DFT results

Compound & Space group & System & Functional & Remark & Reduction of the lattice thermal conductivity at 300 K [%] & Added thermal resistivity at 300 K [m K/kW] \\
\hline
4H-SiC & - & nitrogen-on-carbon substitution, 4H polytype, C(h) site, q = +1, no phonon-carrier scattering, defect concentration 1×10²⁰ cm⁻³, directionally averaged & HSE06 (partly with r2SCAN force constants) + T-matrix and Boltzmann transport & the same calculation in r2SCAN missed its lab check on dopants that give free carriers; the defect's scattering is probably a little low & 3.5 & 0.076 \\
C & Fd-3m & Ce on C's site, neutral, 1e20 defects/cm³ & HSE06 (partly with r2SCAN force constants) + T-matrix and Boltzmann transport & the same calculation in r2SCAN missed its lab check; from a small supercell, whose images affect the defect strongly & 84 & 2.0 \\
ZnInGaO₄ & R3m & erbium-on-zinc substitution, ordered cell, q = +1, no phonon-electron scattering, n_def = 1e20 cm⁻³, isotropic average & PBEsol (partly with r2SCAN force constants) + T-matrix and Boltzmann transport & the same calculation in r2SCAN missed its lab check on dopants that give free carriers; the defect's scattering is probably a little low; the real, disordered material conducts heat much less well; probably a little high, from the phonon mesh & 26 & 15 \\